DFT results

In-Ga-Zn oxide (amorphous, 1:3:6 metal atomic ratio), H atom (neighbours Zn at 1.64 Å (which has 3 O), Zn at 1.75 Å (3 O); nearest O at 2.68 and 2.70 Å) at an O vacancy holding one H (charge +1; as H on metal; the missing O was bonded to 1 Ga and 3 Zn; nearest metals Zn at 1.6 Å, Ga at 2.3 Å, Zn at 2.5 Å, Ga at 3.0 Å and Zn at 3.2 Å) / r²SCAN (remark: such values missed their lab check, which had only other elements; a learned potential made the glass; the sign means little, as η is near 1) / ²H C_Q: 0.043 MHz / EFG asymmetry parameter η: 0.86
amorphous ternary oxide containing gallium and zinc in a mole ratio of 1 to 5, H atom (neighbours Zn at 1.77 Å (which has 2 O), Zn at 1.95 Å (4 O), Zn at 2.05 Å (2 O); nearest O at 2.55 and 2.73 Å) at an O vacancy with one H 2.6 Å away (charge -1; as H on metal; the missing O was bonded to 1 Ga and 2 Zn; the metals nearest to the vacant site are Zn at 1.4 Å, Zn at 1.5 Å, Zn at 1.8 Å, Ga at 2.5 Å and Zn at 2.9 Å) / LAK on r²SCAN geometries (remark: such values missed their lab check, which had only other elements; a learned potential made the glass; it may ionize in a larger cell; metals trap two of the electrons, and in HSE06 such forms are almost never as stable as charge +1) / ²H C_Q: 0.031 MHz / EFG asymmetry parameter η: 0.60
amorphous In-Ga-Zn oxide (In:Ga:Zn = 2:3:1), H atom (neighbours Ga at 1.54 Å (which has 3 O); nearest O at 2.56 and 2.59 Å) at an O vacancy holding one H (charge -1; as H on metal; the missing O was bonded to 1 In and 2 Ga; nearest metals Ga at 1.7 Å, In at 1.8 Å, Ga at 2.1 Å, Ga at 3.0 Å and Ga at 3.5 Å) / r²SCAN (remark: such values missed their lab check, which had only other elements; a learned potential made the glass; the structure isn't a minimum in HSE06; metals trap two of the electrons, and in HSE06 such forms are almost never as stable as charge +1; includes a lasting rearrangement of the glass) / ²H C_Q: 0.083 MHz / EFG asymmetry parameter η: 0.03
amorphous ternary oxide containing gallium and zinc in a mole ratio of 5 to 1, H atom (neighbours Ga at 1.69 Å (which has 4 O), Zn at 1.74 Å (4 O); nearest O at 2.44 and 2.53 Å) at an O vacancy holding two H (charge 0; as two H on metals; the missing O was bonded to 3 Ga; nearest metals Ga at 1.8 Å, Ga at 2.1 Å, Ga at 2.2 Å, Ga at 3.1 Å and Zn at 3.4 Å) / HSE06 on r²SCAN geometries (remark: such values missed their lab check, which had only other elements; a learned potential made the glass) / ²H C_Q: 0.047 MHz / EFG asymmetry parameter η: 0.82
amorphous ternary oxide containing indium and gallium in a mole ratio of 1 to 2, H atom (of a hydroxyl; nearest O at 0.973 and 2.42 Å; its O has Ga at 2.01 Å (which has 5 O), In at 2.20 Å (6 O)) at interstitial H (charge -1; as a hydroxyl; nearest metals Ga at 2.4 Å, Ga at 2.6 Å, In at 2.7 Å, Ga at 2.9 Å and In at 2.9 Å) / HSE06 on r²SCAN geometries (remark: such values missed their lab check, which had only other elements; a learned potential made the glass; metals trap two of the electrons, and in HSE06 such forms are almost never as stable as charge +1; includes a lasting rearrangement of the glass) / ²H C_Q: 0.279 MHz / EFG asymmetry parameter η: 0.02
amorphous InGaZnO4 (cooled at 270 K/ps), H atom (neighbours Ga at 1.53 Å (which has 3 O); nearest O at 2.58 and 2.63 Å) at an O vacancy with one H 4.6 Å away (charge +1; as H on metal; the missing O was bonded to 1 In and 3 Zn; the metals nearest to the vacant site are Zn at 1.9 Å, Zn at 2.3 Å, In at 2.6 Å, Zn at 2.9 Å and Ga at 3.2 Å) / r²SCAN (remark: such values missed their lab check, which had only other elements; a learned potential made the glass; includes a lasting rearrangement of the glass) / ²H C_Q: 0.089 MHz / EFG asymmetry parameter η: 0.01
amorphous In-Ga-Zn oxide (In:Ga:Zn = 2:1:3), H atom (neighbours In at 1.97 Å (which has 5 O), In at 1.97 Å (5 O); nearest O at 2.57 and 2.58 Å) at an O vacancy holding one H (charge -1; as H on metal; the missing O was bonded to 3 In and 1 Zn; nearest metals In at 2.0 Å, In at 2.1 Å, Zn at 2.4 Å, Zn at 3.2 Å and Zn at 3.2 Å) / HSE06 on r²SCAN geometries (remark: such values missed their lab check, which had only other elements; a learned potential made the glass; it may ionize in a larger cell; metals trap two of the electrons, and in HSE06 such forms are almost never as stable as charge +1; includes a lasting rearrangement of the glass) / ²H C_Q: 0.056 MHz / EFG asymmetry parameter η: 0.14
amorphous ternary oxide containing gallium and zinc in a mole ratio of 1 to 1, H atom (neighbours Zn at 1.66 Å (which has 4 O), Zn at 1.69 Å (4 O); nearest O at 2.58 and 2.69 Å) at interstitial H (charge -1; as H on metal; nearest metals Zn at 1.7 Å, Zn at 1.7 Å, Ga at 3.1 Å, Ga at 3.2 Å and Ga at 3.4 Å) / r²SCAN (remark: such values missed their lab check, which had only other elements; a learned potential made the glass; usually not the lowest form at this charge) / ²H C_Q: 0.081 MHz / EFG asymmetry parameter η: 0.15